Computed values

r2SCAN with HSE06 band edges gives a K-for-Ba substitution in BaCO₃ (Pmmn) (remark: further charges may be stable) a zero phonon line (electron capture at charge 0) of 5.21 eV, a relaxation energy (electron capture at charge 0) of 1.22 eV, a mean phonon energy (electron capture at charge 0) of 82 meV, a classical barrier to nonradiative capture (electron capture at charge 0) of 3.25 eV, an emission peak if radiative (electron capture at charge 0) of 3.99 eV and an emission width at 300 K (electron capture at charge 0) of 0.78 eV.
r2SCAN with HSE06 band edges gives a La-for-Ba substitution in BaSbO(BO₃) (Pnma) a zero phonon line (hole capture at charge -1) of 3.45 eV, a relaxation energy (hole capture at charge -1) of 0.95 eV, a mean phonon energy (hole capture at charge -1) of 49 meV, a lower bound on the Huang Rhys factor (hole capture at charge -1) of 19.5, a classical barrier to nonradiative capture (hole capture at charge -1) of 1.63 eV and an emission peak if radiative (hole capture at charge -1) of 2.49 eV.